FeCoPd2 (1 1 0) [Pmmm], 8.7 Å film
functional: DFT-LDA
remark: doubtful: it includes the strain energy of another functional's geometry
γ_surf: 2.05 J m-2

Ti2MoAl [Fm-3m], (110) surface, 8.9 Å film
functional: DFT-LDA
γ_surf: 2.41 J m-2

WAl5 (10-10) [P6322], 12.6 Å film
functional: DFT-LDA
γ_surf: 2.25 J m-2

Li4SiGeO6 [Cm], (010) surface, 9.5 Å film
functional: WC
remark: doubtful: it includes the strain energy of another functional's geometry
γ_surf: 0.71 J m-2

Hf4CN (0 1 0) [Cmmm], 3.8 Å film
functional: GGA-PBE
remark: doubtful: it includes the strain energy of another functional's geometry
γ_surf: 2.14 J m-2

SrSnSe2 (11-20) [R-3m], 6.6 Å film
functional: GGA-PBEsol
remark: doubtful: it includes the strain energy of another functional's geometry
γ_surf: 0.68 J m-2

C40 niobium disilicide (0001), 11.0 Å film
functional: GGA-PBE
γ_surf: 2.28 J m-2

β-trisilicon tetranitride (0001), 5.9 Å film
functional: PET-MAD-S 1.6+D3(BJ) (machine-learned potential)
γ_surf: 3.12 J m-2
measured: Si3N4 (phase not stated): mean surface energy 1.8 J/m² (clean powder)